{"formula": "BeCd3Te4", "sg": "#215", "xc": "LDA", "energy of mixing from CdTe and BeTe in the F-43m structure [meV/atom]": 28.66}